Computed values

r2SCAN meta-GGA gives BaPbMnZn₂As₂O₂ in No. 107 a formation energy of -1.2 eV/atom.
r2SCAN meta-GGA gives Ti₂Cu₃Al in No. 65 a formation energy of -0.2 eV/atom.
PET-OMAD-S (machine-learned potential) predicts that Ba2Ag4Sn3As in P-4m2 has a formation energy of -0.4 eV/atom.
r2SCAN+D3(BJ) predicts that C₆H₄S₄ in No. 14 has a formation energy of 0.1 eV/atom.
HSE06 hybrid DFT predicts that ZrPt5Co2 in I4/mmm (spins ferromagnetic) has a formation energy of -0.8 eV/atom.
SevenNet-0 (machine-learned potential) predicts that MnNi₂Al₄ in No. 166 has a formation energy of -0.5 eV/atom.
r2SCAN meta-GGA predicts that Cu₃AlGa₂Te₆ in No. 8 (Cm configuration, 40% heteroatomic pairs) has a formation energy of -0.3 eV/atom.
r2SCAN meta-GGA gives Ga₃Sn₅ in No. 47 a formation energy of 0.2 eV/atom.
r2SCAN meta-GGA gives CoNiCu₉Al in No. 156 (remark: doubtful: it includes the strain energy of another functional's geometry) a formation energy of 0.0 eV/atom.
r2SCAN+D3(BJ) gives TaZr₂S₂Se₄ in No. 156 a formation energy of -1.3 eV/atom.
r2SCAN+D3(BJ) gives HfSn₃S₆Te₂ in No. 156 a formation energy of -0.7 eV/atom.
AM05 predicts that SrAu₂GeTe₄ in No. 23 (remark: doubtful: it includes the strain energy of another functional's geometry) has a formation energy of -0.4 eV/atom.